DFT results

Hf4CP3 (space group Pmmm) was studied in MACE-MPA-0 (machine-learned potential), where its G_VRH equals 92.55 GPa and its isotropic Young's modulus in the Voigt–Reuss–Hill (VRH) scheme equals 230.2 GPa.

Within SevenNet-0+D3(BJ) (machine-learned potential), Tl2Ga2Se3Te (space group P3m1) is found to have a G_VRH of 7.42 GPa, an isotropic Young's modulus in the Voigt–Reuss–Hill (VRH) scheme of 20.33 GPa, an elastic constant C11 of 52.00 GPa, an elastic constant C12 of 24.49 GPa, an elastic constant C13 of 15.28 GPa and an elastic constant C33 of 31.12 GPa.

Within EAM (force field), Cu₇Ni (space group C2/m) is found to have a G_VRH of 53.23 GPa and an isotropic Young's modulus in the Voigt–Reuss–Hill (VRH) scheme of 142.4 GPa.

WC-type ZrS was studied in GGA-PBEsol, where its G_VRH equals 94.55 GPa, its isotropic Young's modulus in the Voigt–Reuss–Hill (VRH) scheme equals 235.4 GPa, its elastic constant C11 equals 230.0 GPa, its elastic constant C12 equals 98.01 GPa, its elastic constant C13 equals 110.6 GPa and its elastic constant C33 equals 301.5 GPa.